formula	symmetry	functional	remark	BaSrHf2O6–BaSrZr2O6 mixing energy (P4/mmm endmembers as reference) [meV/atom]
tetragonal BaHfO6SrZr	P4/nmm	GGA-PBEsol	doubtful: the cell and its end members may not have kept one structure	-0.048